{"compound": "non-crystalline In–Ga–Zn oxide with [In]:[Ga]:[Zn] = 5:1:6", "system": "O atom (bonded to 1 In, 1 Ga and 2 Zn; 3.54 Å from the defect) at an O vacancy holding one H (charge +1; as H on metal; the missing O was bonded to 2 In and 2 Zn; nearest metals Zn at 2.0 Å, In at 2.2 Å, Zn at 2.2 Å, In at 2.3 Å and Ga at 3.7 Å)", "method": "r2SCAN", "remark": "such values missed their lab check; a learned potential made the glass", "quadrupole coupling C_Q of ¹⁷O [MHz]": 2.95, "field-gradient asymmetry η": 0.56}
{"compound": "AlAs", "space_group": "F-43m", "system": "Tl on Al's site at the antiphase boundary on (110), after sliding sideways from the ideal structure, charge 0", "method": "r2SCAN", "distance from Tl to its nearest atom (on the site nearest the fault plane) [Å]": 2.575, "distance from Tl to its nearest atom (far from the fault) [Å]": 2.647, "relaxation volume (far from the fault) [Å³]": 12.3}
{"compound": "gas-phase reaction Nb(NtBu)(OH)3 → Nb(NtBu)(OH)2 + OH", "method": "a collision-limit estimate on r2SCAN-D4//PBE0-D3(BJ)", "remark": "not checked against measurements", "log10 of an upper bound on the high-pressure rate constant in s⁻¹ (200 °C)": -34.7, "log10 of an upper bound on the high-pressure rate constant in s⁻¹ (300 °C)": -25.3, "log10 of an upper bound on the high-pressure rate constant in s⁻¹ (400 °C)": -18.7}
{"compound": "amorphous Al2O3 with 7.2 OH/nm²", "system": "reaction [C5H7O2]* + Ru(tmm)(CO)3 → [C5H7O2]Ru(tmm)(CO)2* + CO (Ru(tmm)(CO)3 = tricarbonyl(trimethylenemethane)ruthenium) at a full inhibitor layer of acetylacetone (enol) (bound by Hacac + OH* → C5H7O2* + H2O; 3.6 per nm²), 10 Pa gas pressure, 1.11 nm² cell", "method": "transition-state theory on HSE06-D3(BJ)//r2SCAN+rVV10", "remark": "not checked against measurements; an unconfirmed saddle; one patch of a glass that a learned potential made; the slab has a lower form; with estimated vibrations", "Arrhenius activation energy of the reaction from the adsorbed state (250 °C) [eV]": 1.83, "log10 of the rate constant of the reaction from the adsorbed state in s⁻¹ (250 °C)": -5.6, "log10 of the reverse rate constant in s⁻¹ (250 °C)": 9.1, "log10 of the reaction probability per collision (250 °C)": -18.7}
{"compound": "the reaction CCCCC* → CCCC* + C* on Ru(0001)", "method": "RPBE//rev-vdW-DF2", "activation barrier from the adsorbed reactant [eV]": 1.07}
{"compound": "gas-phase reaction YCp3(py) → YCp3 + pyridine", "system": "py: pyridine", "method": "a collision-limit estimate on ωB97M-V//PBE0-D3(BJ)", "remark": "not checked against measurements", "log10 of an upper bound on the high-pressure rate constant in s⁻¹ (200 °C)": 9.8, "log10 of an upper bound on the high-pressure rate constant in s⁻¹ (300 °C)": 11.3, "log10 of an upper bound on the high-pressure rate constant in s⁻¹ (400 °C)": 12.3}
{"compound": "copper (Cu)", "space_group": "Fm-3m", "system": "substitutional Mo on the Cu site at the maximum of the generalized stacking fault energy (GSFE) curve for 1/6[11-2] slip on the (111) plane", "method": "r2SCAN", "remark": "not checked against measurements", "segregation energy (on the site nearest the fault plane, negative if bound) [eV]": -0.004, "segregation energy (on the lowest site near the fault, negative if bound) [eV]": -0.007, "change in the fault energy per 1% of sites (estimated for a dilute random solution) [mJ/m²]": 0.4}
{"compound": "amorphous GaZnO_x (Ga/Zn = 5/1)", "system": "Ga atom (bonded to 4 O; to 5 O without the defect; 2.41 Å from the defect) at an O vacancy holding one H (charge +1; as H on metal; the missing O was bonded to 2 Ga and 2 Zn; nearest metals Ga at 1.9 Å, Zn at 2.0 Å, Zn at 2.3 Å, Ga at 2.4 Å and Ga at 3.2 Å)", "method": "HSE06 on r2SCAN geometries", "remark": "such values missed their lab check; a learned potential made the glass", "quadrupole coupling C_Q of ⁷¹Ga [MHz]": 27.7}
{"compound": "2H-aluminum nitride", "system": "interstitial C, charge +3, spin 1/2, about C3v symmetry, nucleus: C with 3 N at 1.46 to 1.47 Å and 3 Al at 2.24 to 2.25 Å, part of the defect and with the most spin", "method": "HSE06", "remark": "this charge is never the stable one; a lower, rearranged state exists", "principal ¹³C hyperfine value (smallest in size) [MHz]": 220, "principal ¹³C hyperfine value (middle in size) [MHz]": 220, "principal ¹³C hyperfine value (largest in size) [MHz]": 393, "core-polarization part of the isotropic ¹³C hyperfine coupling [MHz]": -62.0}
{"compound": "electron attachment to an isolated P(SiH3)3 molecule with dissociation into neutral P(SiH3)2 and the SiH3⁻ anion", "method": "B2GP-PLYP-D3(BJ)//ωB97X-D3(BJ)", "remark": "not checked against measurements", "thermochemical threshold energy at 0 K [eV]": 1.89}
{"compound": "gaseous VO(OiPr)3", "system": "name: triisopropoxooxovanadium", "method": "ωB97M-V without VV10//ωB97X-D3(BJ)", "remark": "not checked against measurements", "mean static electronic polarizability [Å³]": 24.4}
{"compound": "gas-phase dissociative ionization e⁻ + GaH(NMe2)2 → GaH(NMe2)⁺ + NMe2 + 2 e⁻", "method": "B2GP-PLYP-D3(BJ)//ωB97X-D3(BJ)", "remark": "not checked against measurements", "thermochemical threshold energy at 0 K [eV]": 9.75}
{"compound": "L12 Pt3Lu", "space_group": "Pm-3m", "method": "RPBE + Boltzmann transport with electron-phonon scattering", "remark": "the same calculation in r2SCAN missed its lab check on Hall coefficients for a constant mean free path", "ordinary weak-field Hall coefficient at 295 K (negative if electron-like) [×10⁻¹⁰ m³/C]": 2.75, "phonon-limited Hall mobility at 295 K [cm²/(V s)]": 16}
{"compound": "gaseous CuFCl⁻", "system": "singlet, anion of: chlorofluorocopper", "method": "ωB97X-D3(BJ)", "zero-point energy [eV]": 0.070}
{"compound": "wurtzite AlN with 8.33% Ga on the cation sublattice", "system": "zero stress, one Al44Ga4N48 special quasirandom structure (SQS)", "method": "r2SCAN+rVV10", "mean Bader charge of Al [e]": 2.50, "mean Bader charge of Ga [e]": 1.66, "mean Bader charge of N [e]": -2.43}
{"compound": "an O vacancy near the interface of amorphous Al2O3 on bixbyite In2O3(001)", "system": "2.5 Å into the bixbyite In2O3 from interface 2, total charge 0, reaction: the O vacancy + H2 → 2 H on its cations", "method": "HISS + transition-state theory with a kT/h prefactor", "remark": "one path at one site in one model; not checked against measurements", "log10 of the zero-point-corrected forward rate per second (at 125 °C)": 10.4, "log10 of the zero-point-corrected forward rate per second (at 400 °C)": 11.7, "log10 of the zero-point-corrected reverse rate per second (at 125 °C)": -6.8, "log10 of the zero-point-corrected reverse rate per second (at 400 °C)": 1.5}
{"compound": "gas-phase dissociation 1-C6H12⁺ → CH3CH2CHCH2CHCH2⁺ + H", "system": "parent molecule: 1-hexene", "method": "ωB97M-V//ωB97X-D3(BJ)", "remark": "not checked against measurements", "dissociation energy at 0 K [eV]": 1.67}
{"compound": "Al3Ru2", "space_group": "I4/mmm", "system": "N diffusing interstitially, slowest axis ∥ [001]", "method": "r2SCAN+rVV10 + harmonic transition-state theory on rescaled r2SCAN geometries and vibrations", "remark": "not checked against measurements; reaching this path from the most stable site may cost more", "log10 of the diffusivity in m²/s (100 °C)": -40.7, "log10 of the diffusivity in m²/s (400 °C)": -25.0, "log10 of the diffusivity in m²/s (800 °C)": -17.7, "activation energy of diffusion (Arrhenius slope at 400 °C) [eV]": 2.61, "log10 of the diffusion prefactor D0 in m²/s (400 °C)": -5.5}
{"compound": "gallium nitride (GaN)", "space_group": "P63mc", "system": "substitutional Si on the N site at the (10-10) IDB*, in the q = -1 charge state", "method": "r2SCAN", "remark": "not checked against measurements", "segregation energy (on the site nearest the fault plane, negative if bound) [eV]": 0.254, "segregation energy (on the lowest site near the fault, negative if bound) [eV]": -0.013}
{"compound": "bare Mo(110)", "system": "reaction Ru(tmm)(CO)3 → Ru(tmm)(CO)2* + CO* (Ru(tmm)(CO)3 = tricarbonyl(trimethylenemethane)ruthenium) at a full inhibitor layer of bis(dimethylamino)dimethylsilane (bound by SiMe2(NMe2)2 → SiC6H17N2* + ½ H2; 2.0 per nm²), less one molecule per cell,, 1.54 nm² cell", "method": "r2SCAN+rVV10", "remark": "not checked against measurements; an unconfirmed saddle; the inhibitors move aside, over an unknown barrier", "transition-state energy (relative to the separated reactants) [eV]": -5.00, "activation barrier (from the adsorbed state) [eV]": 0.38, "shift of the transition-state energy by the inhibitor (inhibited less uninhibited surface, each at its best site) [eV]": 0.35}
{"compound": "amorphous In-Ga-Zn oxide (In:Ga:Zn = 1:3:2)", "system": "Ga atom (neighbours O at 1.78, 1.84 and 1.88 Å; nearest metal In at 3.11 Å; 1.77 Å from the defect) at an O vacancy (charge +1; the missing O was bonded to 2 Ga and 1 Zn; nearest metals Ga at 1.8 Å, Ga at 1.8 Å, Zn at 2.1 Å, Ga at 2.9 Å and Zn at 3.5 Å)", "method": "HSE06 on r2SCAN geometries", "remark": "not checked against measurements; a learned potential made the glass; this method's Ga and In couplings were 30 to 70% too small in two measured radicals; the isotropic part lacks core polarization; this form is never the stable one in HSE06", "isotropic ⁶⁹Ga hyperfine coupling [MHz]": 483, "principal ⁶⁹Ga hyperfine value (smallest in size) [MHz]": 439, "principal ⁶⁹Ga hyperfine value (middle in size) [MHz]": 442, "principal ⁶⁹Ga hyperfine value (largest in size) [MHz]": 567}
{"compound": "gaseous MoCp2(OH)2", "system": "name: bis(cyclopentadienyl)dihydroxomolybdenum", "method": "binary-encounter-Bethe (BEB) theory on Hartree-Fock orbitals with an ωB97M-V threshold", "remark": "not checked against measurements; Hartree-Fock's electronic state may differ from DFT's", "peak total electron-impact ionization cross section [Å²]": 30.2, "electron energy at the peak of the ionization cross section [eV]": 78}
{"compound": "aqueous complex formation ([Ru(H2O)6]^2+ + C3H3N2^- = [Ru(C3H4N2)(OH)(H2O)4]^+ + H2O)", "system": "ligand, in any protonation state: imidazole", "method": "ωB97M-V/SMD//B3LYP-D4 with 12 explicit outer waters", "remark": "this method missed its lab check; the method's mean absolute error on like measurements is 1.8 log units; a structure keeps a stray imaginary mode", "log10 of the binding constant at 25 °C": 17.0, "standard Gibbs energy of reaction at 25 °C [kJ/mol]": -97.2}
{"compound": "monoclinic hafnium oxide", "system": "complex of a Sn substitutional on Hf and interstitial H, charge -1, C1 symmetry, local vibrational mode: the highest of 3", "method": "HSE06 at r2SCAN's lattice", "harmonic wavenumber [cm-1]": 1420}
{"compound": "TiSi2 (Strukturbericht C54), (131) twin boundary, P on Si site", "system": "substituting on the most compressed Si site, one solute atom per 0.73 nm², with a the shortest axis and c the longest", "method": "r2SCAN", "remark": "not checked against measurements", "segregation energy from a substitutional site in bulk TiSi2 (negative if bound) [eV]": 0.04}
{"compound": "Ta4N3", "space_group": "I4/mmm", "system": "Cu dissolved, ordered compound, chemical-potential bounds set by the pure elements or by vacancy formation energy reaching zero, other compounds ignored", "method": "optB86b-vdW on r2SCAN geometries", "remark": "the same calculation in r2SCAN missed its lab check", "equilibrium activation energy of diffusion by Ta vacancies, from its most stable site (Ta-rich) [eV]": 4.59, "equilibrium activation energy of diffusion by Ta vacancies, from its most stable site (N-rich) [eV]": 3.80}
{"compound": "rearranged OH-terminated amorphous SiO2 with 4.1 OH/nm² replaced by Cl", "system": "lateral cell area of 1.45 nm²", "method": "r2SCAN+rVV10", "remark": "a rebuilt layer, which a real surface needn't reach; one patch of a glass that a learned potential made", "highest occupied level of the slab's upper half (relative to vacuum) [eV]": -8.54, "lowest unoccupied level of the slab's upper half (relative to vacuum) [eV]": -2.13}
{"compound": "isolated neutral Ti–W atom pair", "system": "lowest-lying state found, measured from the free-atom dissociation limit", "method": "scalar-relativistic r2SCAN", "remark": "not checked against measurements; r2SCAN's free Ti atom has a configuration that isn't the lowest in CCSD(T); lacks spin-orbit coupling, which matters here", "interaction energy (1 Å apart) [eV]": 125.1, "interaction energy (1.1 Å apart) [eV]": 74.14, "interaction energy (1.2 Å apart) [eV]": 43.20, "interaction energy (1.3 Å apart) [eV]": 24.16, "interaction energy (1.4 Å apart) [eV]": 12.61, "interaction energy (1.5 Å apart) [eV]": 5.642}
{"compound": "amorphous Ga2O3", "system": "Ga atom (bonded to 4 O at 1.83 to 1.90 Å), quenched structure 4, no defects", "method": "r2SCAN", "remark": "such values missed their lab check; a learned potential made the glass", "quadrupole coupling C_Q of ⁷¹Ga [MHz]": 13.4, "field-gradient asymmetry η": 0.59}
{"compound": "a-InGaZnO4 cooled at a rate of 3 × 10¹² K/s", "system": "Zn atom (bonded to 4 O; to 5 O without the defect; 3.12 Å from the defect) at interstitial H (charge -1; as a hydroxyl; nearest metals Ga at 2.6 Å, Ga at 2.6 Å, Zn at 3.1 Å, Zn at 3.1 Å and Zn at 3.2 Å)", "method": "r2SCAN", "remark": "such values missed their lab check; a learned potential made the glass; metals trap two of the electrons, and in HSE06 such forms are almost never as stable as charge +1; includes a lasting rearrangement of the glass; the sign means little, as η is near 1", "quadrupole coupling C_Q of ⁶⁷Zn [MHz]": -28.9, "field-gradient asymmetry η": 0.95}
{"compound": "the reaction AlCpI2* → AlI2* + (Cp)* on Al/Rh-terminated RhAl(110)", "method": "harmonic transition-state theory on RPBE//rev-vdW-DF2", "remark": "close to its periodic image, so may depend on the cell's size; the barrier may be far too high, as the path may not begin at the reactant's lowest pose; only an estimate, as no saddle converged", "log10 of the forward rate constant in s⁻¹ (200 °C)": 3.1, "log10 of the forward rate constant in s⁻¹ (300 °C)": 5.1, "log10 of the forward rate constant in s⁻¹ (400 °C)": 6.6, "log10 of the reaction probability per collision from the gas (300 °C)": -5.8}
{"compound": "non-crystalline In–Ga–Zn oxide with [In]:[Ga]:[Zn] = 1:1:2", "system": "Zn atom (bonded to 3 O at 1.85 to 1.99 Å), quenched structure 2, no defects", "method": "r2SCAN", "remark": "such values missed their lab check; a learned potential made the glass", "quadrupole coupling C_Q of ⁶⁷Zn [MHz]": 52.9, "field-gradient asymmetry η": 0.48}